Compound & Space group & Functional & Atomic volume [Å^3/atom] \\
\hline
rock-salt CaPo & - & HSE06 & 35.0 \\
Nb$_2$V$_2$O$_5$ & C2/m, #12 & r2SCAN+U & 11.1 \\
B2BiAs & P-4m2 & r2SCAN+rVV10 & 16.8 \\
YMgGa$_6$ & P4/mmm, #123 & r2SCAN & 19.9 \\
Ga$_4$SnSb$_3$ & I-42m, #121 & r2SCAN & 28.9 \\
Mg$_4$HfN$_4$ & P-43m, #215 & r2SCAN & 13.0 \\
YBiCl$_6$ & R3, #146 & r2SCAN & 32.8 \\
CsIn(TeO$_3$)BrCl & P-1, #2 & HSE06 & 26.5 \\
BeMn(BO$_3$)$_2$ & R-3, #148 & r2SCAN+U & 7.7 \\
MgZn4O5 & P3m1 & r2SCAN & 11.8 \\
CdBe5Te6 & P31m & HSE06 & 24.1 \\
TlMoO$_4$ & P-3m1, #164 & PBEsol & 19.0 \\